Simulation summary

Ta3S2 (010)/hexagonal YSi2 (10-11) by r2SCAN+rVV10 → ideal work of separation 0.564 J m⁻², minimum interfacial distance 2.26 Å, ΔΦ (Ta3S2 relative to YSi2) 0.850 eV
Zr3AlN (010)/CaIn2P2 (0001) by r2SCAN+rVV10 → minimum interfacial distance 2.80 Å, interface dipole barrier -0.526 eV
AlF3 (10-14)/InGaAs2 (112) [zincblende (110)] interface by r2SCAN+rVV10 with HSE06 band edges → valence-band offset (AlF3 minus InGaAs2) -7.33 eV, conduction-band offset (AlF3 minus InGaAs2) 2.86 eV
P-6m2 WC(10-11) on P21/m In6S7(001) by r2SCAN+rVV10 → minimum interfacial distance 2.37 Å, interface dipole barrier -0.761 eV
vertical MoS2/MoxW1−xTe2 (x = 0.75) heterostructure of monolayers by r2SCAN+rVV10 with HSE06 band edges → conduction-band offset (MoS2 minus Mo0.75W0.25Te2) -0.436 eV
Nd2O2Se (01-11)/Cu2MgSiS4 (010) interface by r2SCAN+rVV10 with HSE06 band edges (remark: 4f levels left out) → valence-band offset (Nd2O2Se minus Cu2MgSiS4) 0.136 eV, conduction-band offset (Nd2O2Se minus Cu2MgSiS4) 0.0110 eV
Fm-3m Ag(111) on I4/mmm Ba2ZrS4(001) by r2SCAN+rVV10 → minimum interfacial distance 2.67 Å, interface dipole barrier 1.48 eV
Ba3P14 (010)/RbHgF3 (100) by r2SCAN+rVV10 → ideal work of separation 1.22 J m⁻², minimum interfacial distance 2.33 Å, interface dipole barrier 0.521 eV
TlErS2 (0001)/hexagonal CdS (10-10) interface by r2SCAN+rVV10 with HSE06 band edges (remark: 4f levels left out) → valence-band offset (TlErS2 minus CdS) 1.99 eV, conduction-band offset (TlErS2 minus CdS) 1.61 eV
BeTe (110)/BaZnO2 (01-12) interface by r2SCAN+rVV10 with HSE06 band edges → valence-band offset (BeTe minus BaZnO2) 1.93 eV, conduction-band offset (BeTe minus BaZnO2) 0.336 eV
Au (110)/Bi12SiO20 (110) by r2SCAN+rVV10 → minimum interfacial distance 2.28 Å, interface dipole barrier 1.24 eV
monolayer WSi2N4 on PdBi2 by r2SCAN+rVV10 → unrelaxed work of adhesion 0.306 J m⁻², vertical separation dz at the interface 3.62 Å, contact work function 3.85 eV, ΔE_vac on adding the sheet -0.268 eV
MgB2 (0001)/polar orthorhombic ZrO2 (100) stack by r2SCAN+rVV10 with HSE06 band edges (remark: this method failed a lab check: a barrier's change between two metals on one substrate) → barrier height ΦBn 1.59 eV, barrier height ΦBp 3.92 eV
R-3c NaNO3(0001) on P63/mmc MoSe2(0001) by r2SCAN+rVV10 → ideal work of separation 0.181 J m⁻², minimum interfacial distance 3.11 Å, interface dipole barrier -0.101 eV
Pd (100)/ThSiO4 (110), coincidence cell 2 by r2SCAN+rVV10 (remark: this method failed a lab check: work of separation) → ideal work of separation 1.21 J m⁻²
TiIr3 (111)/monoclinic MoO2 (10-1), coincidence cell 2 by r2SCAN+rVV10 → ideal work of separation 2.87 J m⁻², minimum interfacial distance 1.87 Å, ΔΦ (TiIr3 relative to MoO2) 0.177 eV